First-principles data

formula, system, theory, remark, log10 of the Eyring rate constant per bond (s⁻¹) at 80 °C and 1 M preassociated etchant
"aqueous reaction Zn(OH)(H₂O)₂-OSn(OH)₃ + HCl (Zn-O scission, cluster model of In, Ga, Zn or Sn oxide, e.g. IGZO, ITO)", "3 further explicit waters, etchant at 1 mol/L, its parts already together, a path on which the metal first binds the new group", ωB97M-V/C-PCM//B3LYP-D4, "this method missed its lab check; the change with temperature is unreliable; the metal has fewer neighbors than in many solids, so may react far more easily than its film; the metal may hold too few waters; ωB97M-V's barriers on metals are below measured ones; forms with a further bridge, which can be much lower, were left out", 9.3